Calculated properties

* 4H-silicon carbide, Fe incorporated on the C sublattice, 4H structure, C(k) site, net charge +2, spin 2S = 2, Fe off-center after relaxation, free-carrier scattering omitted, 1E20 defects/cc, isotropic average: r2SCAN + T-matrix and Boltzmann transport (remark: this method missed its lab check on dopants that give free carriers; the defect's scattering is probably a little low; leaves out scattering by the defect's spin or reorientation; may not be converged in the phonon mesh) lattice thermal conductivity at 300 K with defect scattering from force-constant changes only 211 W/mK